First-principles data

We ran AM05 on MoCu4 [R-3m] and found that its electronic density of states near the Fermi level (within about 0.2 eV) is 0.505 states/eV per atom. When Pd2CuSn [I4/mmm] (-4.5% biaxial strain in the (010) plane) is calculated with hybrid DFT (HSE06), the electronic density of states near the Fermi level (within about 0.2 eV) is 0.252 states/eV per atom, the mean magnitude of the group velocity on the Fermi surface is 11.84 10⁵ m/s and the mean in-plane stress (negative in compression) is -4.769 GPa. When HfNb2TiC4 [P2/m] is calculated with vdW-DF, the electronic density of states near the Fermi level (within about 0.2 eV) is 0.341 states/eV per atom. When BaAgSi [P63/mmc] is calculated with BLYP, the electronic density of states near the Fermi level (within about 0.2 eV) is 0.942 states/eV per atom. We ran r2SCAN+SOC on B19 TiAu martensite (+0.5% biaxial strain in the (001) plane) (remark: doubtful: the average over energy may be far from the value at the Fermi level itself, and can even change the other way) and found that its electronic density of states near the Fermi level (within about 0.2 eV) is 0.740 states/eV per atom. We ran hybrid DFT (HSE06) on BaInAl [I4/mmm] and found that its electronic density of states near the Fermi level (within about 0.2 eV) is 0.424 states/eV per atom, its isotropic shear modulus μ (Hill approximation) is 18.87 GPa, its Young's modulus (Voigt–Reuss–Hill average) is 45.53 GPa, its second-order elastic constant C11 is 47.16 GPa, its second-order elastic constant C12 is 24.40 GPa and its second-order elastic constant C13 is 11.50 GPa. When MgRh2Al [P4/mmm] is calculated with mBEEF, the electronic density of states near the Fermi level (within about 0.2 eV) is 0.269 states/eV per atom and the mean magnitude of the group velocity on the Fermi surface is 7.931 10⁵ m/s. When Nb2CdCl6 [C2/m] is calculated with vdW-DF-cx, the electronic density of states near the Fermi level (within about 0.2 eV) is 0.296 states/eV per atom. We ran PBEsol+SOC on Fe2GaGe [Fm-3m] and found that its electronic density of states near the Fermi level (within about 0.2 eV) is 0.946 states/eV per atom. We ran DFT (LDA) on Rh2In3 [P-3m1] (-0.8% uniaxial strain along [0001]) and found that its electronic density of states near the Fermi level (within about 0.2 eV) is 0.633 states/eV per atom, its E_strained − E_unstrained is 0.788 meV per atom and its tension-positive uniaxial stress is -1.780 GPa. When Nb4Mo3Ir [Pmmm] is calculated with WC, the electronic density of states near the Fermi level (within about 0.2 eV) is 0.611 states/eV per atom. When SrMg4Sc [F-43m] is calculated with DFT (PBEsol), the electronic density of states near the Fermi level (within about 0.2 eV) is 0.875 states/eV per atom, the isotropic shear modulus μ (Hill approximation) is 19.13 GPa, the Young's modulus (Voigt–Reuss–Hill average) is 48.67 GPa, the second-order elastic constant C11 is 52.18 GPa, the second-order elastic constant C12 is 27.27 GPa and the second-order elastic constant C44 is 25.51 GPa.